First-principles data

At the TASK level, the Hf_Si substitutional defect near the interface of Hf0.5Zr0.5O2(100) in its orthorhombic phase on amorphous SiO2 (at a depth of 1.2 Å in amorphous SiO2 from interface 2, 4-fold coordinated by O) (remark: one site in one model; its rebonding leaves an atom further out short of a bond; involves a charge at which the stack's own anions bond to each other; the same calculation in HSE06 missed its lab check) shows a CTL (+2/0) relative to the o-Hf0.5Zr0.5O2 VBM of 0.47 eV.
At the HISS level, a V_O–N complex near the o-Hf0.5Zr0.5O2(100)/a-Al2O3 interface (within non-crystalline Al2O3, 0.0 Å from interface no. 1) (remark: one site in one model; a metastable level in HSE06; the same calculation in HSE06 missed its lab check) shows a CTL (+3/+2) relative to the o-Hf0.5Zr0.5O2 VBM of 2.13 eV.